First-principles data

Sn2Pt2S3Se5 (P3m1), Ga substituting for Pt (next to 6 Se), 1 in 6 by rVV10 → DOS near EF (about ±0.4 eV) 0.240 states/eV per atom
TlRbS (P3m1, No. 156), point defect Se_S, 1 out of 9 by MS-B86bl (remark: doubtful: it includes the strain energy of another functional's geometry) → substitution energy -0.2 eV
Fe3RuTa2 (P63/mmc, No. 194) by PBEsol+DMFT → maximum PM-phase persistent d-shell moment 0.711 μ_B, maximum equal-time d-shell moment 1.975 μ_B
BaSrSn2N4 (I-4) by MACE-MPA-0 (machine-learned potential) → E_form -0.3 eV atom⁻¹
Pb2Ti3O8 (P-1), Sb substituting for Pb, 1 in 4 by HSE06 → substitution energy 1.0 eV
Ba2PN3 (P-1, No. 2), (001) surface plane, 18.8 Å thick film by LDA → valence band maximum below the vacuum level 2.9 eV
Y2ScN3 (P-3m1) by HSE06 → calculated minimum vertical band gap 1.627 eV, mh* (harmonic average over directions) 0.393 mₑ
Ga2InAsSb2 (Cm, No. 8) by HSE06 → calculated minimum vertical band gap 0.346 eV
Al3NiPt2Ti2Hf (Amm2, No. 38) by r2SCAN → calculated Eg 0.0 eV
SnTiS4 (P-3m1, No. 164), point defect Al_Ti, 12.5% Al doping by LDA (remark: doubtful) → net μ_spin per cell 0.052 μ_B, largest on-site spin moment 0.004 μ_B
Pd5Ti2Zr (Imm2, No. 44) by r2SCAN → theoretical density 9.264 g cm⁻³, mean nearest-neighbour (NN) spacing 2.690 Å, lattice parameter a 4.728 Å, lattice constant b 4.731 Å, cell length c 23.05 Å, average nearest-neighbor distance around Ti (CN = 14) 2.948 Å
SnHfS4 (C2/c, No. 15), 2D sheet, N = 2 layers by LDA → calculated minimum vertical band gap 1.106 eV